- gaseous ZrI3, name: zirconium triiodide: ωB97M-V//ωB97X-D3(BJ) Zr 4d share of the orbital emptied by vertical ionization 77 %, Zr 5s share of the orbital emptied by vertical ionization 17 %, share of the orbital emptied by vertical ionization that lies outside the free atoms' occupied shells 5 %, root-mean-square radius of the orbital emptied by vertical ionization 1.5 Å